When Sr2MnMoO6 (P2_1/c) is calculated with HSE06, the computed lowest direct bandgap is 2.16 eV. When K2NaNpF6 (P2_1/c) is calculated with HSE06, the computed lowest direct bandgap is 2.87 eV.